Calculated properties

SiO2 on the {0001} faces of 4H-SiC (structural model 4), C atom (bonded to 1 O at 1.40 Å and 3 C at 1.63 to 1.67 Å; bonded to the added O; 0.9 Å into the 4H-SiC from the interface at the Si face (0001) of 4H-SiC) at a regular C-C bond with added O (charge 0; 0.5 Å into the 4H-SiC from the interface at the Si face (0001) of 4H-SiC) in a stack by HSE (remark: one small model of the interface; a bond of the stack has broken; the named bond stays whole, and another breaks) => ground-state IAO charge of C 0.29 e